Calculated properties

crystal	space group	system	theory	remark	result
Y2Pt4Ga3Si	#21	-	r2SCAN meta-GGA	-	density of states within about 0.4 eV of the Fermi level 0.395 states/eV per atom
Co2Hf3Si4(110)	#12	7.1 Å film	MACE-MPA-0 (machine-learned potential)	-	surface energy 2.1 J/m²
MoRu2Ni	Imm2	(100) surface, 5.4 Å film	DFT (PBEsol)	-	surface energy 3.1 J/m²
Ta3NbV2C6	#156	neutral Vac(C) (site 4 of 6), 48-atom cell	r2SCAN meta-GGA	-	mean outward shift of the defect site's first shell of neighbours 0.083 Å; largest shift of a host atom 0.128 Å
Na2Ga2SSe3	#5	neutral V(Na), 48-atom cell	HSE06 hybrid DFT	-	calculated widest gap near the Fermi level 3.026 eV; calculated gap between filled and empty levels 0.000 eV
W8Ru6CoNi	#65	-	r2SCAN meta-GGA	-	volume 14 Å³ per atom
dihafnium silicide	#140	Nb(Hf), 25% Nb	DFT-LDA	-	density of states within about 0.4 eV of the Fermi level 0.440 states/eV per atom
HfVGe(100)	#129	14.6 Å film	r2SCAN+SOC	doubtful: it includes the strain energy of another functional's geometry	surface energy 2.6 J/m²